Simulation summary

crystal & symmetry & system & functional & result \\
\hline
A15 Ta$_{3}$Sn & - & - & SevenNet-0 (machine-learned potential) & energy of formation -0.1 eV per atom \\
TiCoAl & I4mm & neutral Al vacancy (V$_{Al}$), 27-atom cell, from the pure elements & DFT-PBEsol & defect formation energy 3.0 eV \\
Fe4Pt3Co & P-1 & - & PET-OMat-S (machine-learned potential) & volume 13 Å³ per atom \\
GaBi$_{2}$ & I4/mmm & (110) surface plane, 13.2 Å film & HSE12s & calculated band gap 0.0 eV \\